optB88-vdW//rev-vdW-DF2 run on RuCl2(CO)(ads) → RuCl2(ads) + CO(ads) on Ru(0001) (remark: this method puts whole depositions too far uphill) finished: reaction energy with each species adsorbed separately = -0.48 eV
RPBE//rev-vdW-DF2 run on the reaction CHNH2* → CNH2* + H* on Mo(321) (remark: not checked against measurements) finished: reaction energy with each species adsorbed separately = -0.57 eV
optB88-vdW//r2SCAN+rVV10 run on a-SiO2 with a surface OH coverage of 4.1 per nm², reaction [C4H9O3P]H* + Hf(MeCp)2Me(OMe) → [C4H9O3P]Hf(MeCp)2(OMe)* + CH4 (Hf(MeCp)2Me(OMe) = methoxo(methyl)bis(methylcyclopentadienyl)hafnium) at a full inhibitor layer of butylphosphonic acid (bound by BuPO3H2 + OH* → PC4H10O3* + H2O; 3.4 per nm²), less one molecule per cell,, cell footprint 1.45 nm² (remark: not checked against measurements; one patch of a glass that a learned potential made; the slab has a lower form) finished: reaction energy from the separated reactants to the adsorbed products = -2.69 eV, reaction energy from the separated reactants to the separated products = -2.40 eV